{"compound": "SrCa2As2", "space_group": "P-3m1", "method": "DFT (r2SCAN)", "mean electron mass [electron masses]": 0.71}